{"formula": "SrSn2TeS2", "sg": "C2, #5", "xc": "DFT (LDA)", "remark": "doubtful: it includes the strain energy of another functional's geometry", "enthalpy of mixing ΔH_mix from the Immm end members SrSn2Te3 and SrSn2S3 [meV per atom]": 36.88}